Calculated properties

Q: What does LDA give for VGeO₄ in I4₁md (remark: doubtful: it includes the strain energy of another functional's geometry)?
A: The E_form is -2.4 eV/atom.

Q: What does HSE06 give for Sr_{K} (site 4 of 4) in SnK₄O₄ in P1̄ (substituted fraction x = 1/16)?
A: The ΔE_sub is -0.7 eV.

Task: estimate the r²SCAN result for neutral v_{Bi} in BiCsO₂ in C2/c (supercell of 32 atoms) (remark: doubtful).
Answer: computed widest band gap in the vicinity of the Fermi level 1.007 eV

Task: estimate the SevenNet-0 (machine-learned potential) result for PtPd₄Yb in Cmmm.
Answer: E_form -0.5 eV/atom

Task: estimate the r2SCAN-L result for La_{Ti} in Ti₂C in Fd3̄m (substituted fraction x = 1/32).
Answer: electronic density of states near the Fermi level (within about 0.4 eV) 0.576 states/eV per atom

Q: What does HSE06 give for Cd_{Ga} (4-fold site) in Ga₃Pd₄La₂Si in C222 (substituted fraction x = 1/9)?
A: The electronic density of states near the Fermi level (within about 0.4 eV) is 0.447 states/eV per atom.

Task: estimate the r²SCAN result for the CuNi₃(010) surface in C2/m (t_film = 7.4 Å).
Answer: E_surf 2.3 J m⁻²

Task: estimate the LDA result for the GaBiSe₃(010) surface in P2₁/m (t_film = 11.7 Å) (remark: doubtful: the cells may differ in a second way, such as a distortion that only some of them made, so their differences needn't come from the stated change).
Answer: electron affinity (EA) 4.5 eV

Q: What does PBEsol give for the AcAt₃(0001) surface in P6₃/m (t_film = 12.3 Å)?
A: The E_surf is 0.3 J m⁻².

Q: What does r2SCAN+D3(BJ) give for delta-Sb₂Te?
A: The electronic density of states near the Fermi level (within about 0.4 eV) is 0.161 states/eV per atom.

Q: What does r2SCAN+rVV10 give for a 2D slab of MoSnS₃Se in C2/m (1 monolayer) (remark: doubtful)?
A: The electron work function is 5.8 eV.

Q: What does optPBE-vdW give for neutral v_{Pb} (site 3 of 4) in ZnSnPb₄Te₆ in P1 (supercell of 36 atoms)?
A: The computed widest band gap in the vicinity of the Fermi level is 0.690 eV and the computed HOMO-LUMO energy gap ΔEHL is 0.000 eV.

Q: What does r2SCAN+SOC give for the GaPd₂RhSc₄(101̄0) surface in R3̄m (t_film = 5.3 Å)?
A: The electronic density of states near the Fermi level (within about 0.2 eV) is 0.745 states/eV per atom.

Q: What does PBEsol+DMFT give for the Co₂Ge(001) surface in P4/nmm (t_film = 11.7 Å)?
A: The maximum PM-phase persistent d-shell moment is 1.046 μ_B, the highest instantaneous on-site magnetic moment of the d electrons is 1.618 μ_B and the quasiparticle mass enhancement is 2.243.

Q: What does PBEsol give for a (100)-oriented slab of AlGaZn₂Ca (~10 Å slab cut parallel to {100} of the tetragonal parent structure, with Cd occupying the outermost Al sites)?
A: The computed band gap is 0.0 eV.

Q: What does r2SCAN+SOC give for the (100) surface of NbRuAu in Cmcm (9.2 Å film)?
A: The electronic density of states near the Fermi level (within about 0.2 eV) is 0.775 states/eV per atom.

Task: estimate the r²SCAN result for the Na₂FrP(100) surface in Pmmn (t_film = 7.4 Å).
Answer: E_surf 0.4 J m⁻²

Q: What does PBEsol give for the Ni₅Sc₄Ca(110) surface in P4/mmm (t_film = 6.7 Å)?
A: The electron work function is 3.5 eV.

Task: estimate the MACE-MPA-0 (machine-learned potential) result for Cd₂Cu₂Ba₂S₅ in C2/m.
Answer: compression modulus 37 GPa

Task: estimate the r²SCAN result for a neutral Ag-on-Pd antisite (next to 2 Ag and 10 Pd) in Pd3Ag in Cmmm (32-atom cell).
Answer: electronic density of states near the Fermi level (within about 0.4 eV) 0.972 states/eV per atom

Task: estimate the HSE06 result for W_{Ta} in TaInO₄ in C2/m (substituted fraction x = 1/6) (remark: doubtful: two programs disagree under PBEsol).
Answer: maximum atom-resolved spin moment 0.431 μ_B

Q: What does WC give for neutral Cuᵢ in Al₄Ga₂P₃Sb₃ in Pm (pure-element reservoirs, 48-atom supercell) (remark: doubtful: it includes the strain energy of another functional's geometry)?
A: The energy of formation is 1.2 eV.

Task: estimate the r²SCAN result for S_{Sb} (next to 2 Ga and 2 In) in Ga₄InP₂Sb₃ in Cm (substituted fraction x = 1/9).
Answer: electronic density of states near the Fermi level (within about 0.4 eV) 0.158 states/eV per atom

Task: estimate the r2SCAN+rVV10 result for Te_{P} in FeRuCaP₂ in I4̄m2 (substituted fraction x = 1/10).
Answer: electronic density of states near the Fermi level (within about 0.4 eV) 0.397 states/eV per atom

Task: estimate the HSE06 result for Ta3NbCr3 in P-6m2.
Answer: electronic density of states near the Fermi level (within about 0.4 eV) 0.556 states/eV per atom and Ta₄Cr₃–Nb₄Cr₃ mixing energy (P6/mmm endmembers as reference) -0.920 meV atom⁻¹

Task: estimate the vdW-DF2 result for the (100) surface of Ru4Ir4Co in I4/mmm (8.0 Å film).
Answer: electronic density of states near the Fermi level (within about 0.2 eV) 1.433 states/eV per atom, spin polarisation of the electronic states near the Fermi level -5.51 % and maximum atom-resolved spin moment 0.625 μ_B

Q: What does LDA+SOC give for N substituting for C in Si2C in I41/amd (1 in 10)?
A: The ΔE_sub is -0.3 eV.

Q: What does MACE-MPA-0 (machine-learned potential) give for Al_{Ge} (next to 4 Ge and 4 Hf) in AgHfGe₂ in P4/nmm (substituted fraction x = 1/16)?
A: The ΔE_sub is 0.1 eV.

Q: What does r²SCAN give for a (101̄0)-oriented slab of SnHgCa (thickness of about 8 Å, with substitution of the outermost Hg by Ag)?
A: The electronic density of states near the Fermi level (within about 0.2 eV) is 0.530 states/eV per atom.

Q: What does r2SCAN+SOC give for neutral v_{Ti} in Zn₆TaTi₂ in P6/mmm (pure-element reservoirs, 27-atom supercell)?
A: The energy of formation is 2.1 eV.

Task: estimate the optPBE-vdW result for the (100) surface of Mg2MnSe3 in Imm2 (8.4 Å film) (remark: not the ground state).
Answer: E_vac − E_VBM 5.6 eV

Task: estimate the r2SCAN+D3(BJ)-ATM result for MgCa₅ in P6̄m2.
Answer: volume 39 A^3/atom